compound & space group & functional & remark & result \\
\hline
tetragonal Ba2HfS4 & I4/mmm & DFT-PBE & doubtful & shortest distance from Ba to its first shell of neighbours 3.083 Å \\
monoclinic BaNi2As2 & C2/m & DFT-PBEsol & - & shortest distance from Ba to its first shell of neighbours 3.365 Å; longest distance from Ba to its first shell of neighbours 4.143 Å \\